Simulation summary

Compound; System; Theory; Remark; Result
free-standing (011) slab of polar orthorhombic (Pca21) HfO2 with 8 cation layers; c as the polar axis, 3 O removed from each side per 37 Å² cell, 2 F added for every O removed; r²SCAN+rVV10; "not checked against measurements; the k-mesh can miss a band edge"; "ionisation energy (polarization's positive face) 8.29 eV; ionisation energy (polarization's negative face) 9.44 eV; electron affinity (polarization's positive face) 3.74 eV; electron affinity (polarization's negative face) 4.89 eV; theoretical band gap (counting any surface states) 4.5 eV"
free-standing (011) slab of polar orthorhombic (Pca21) ZrO2 with 8 cation layers; polarization along c, 1 Cl⁻ adsorbed on the positive surface and 1 H⁺ on the negative surface per 38 Å² cell; HSE06 on r²SCAN+rVV10 geometries; "this method missed its lab check; sensitive to the arrangement of H; the k-mesh can miss a band edge"; "ionisation energy (from the bulk band edge, polarization's positive face) 9.56 eV; ionisation energy (from the bulk band edge, polarization's negative face) 6.76 eV"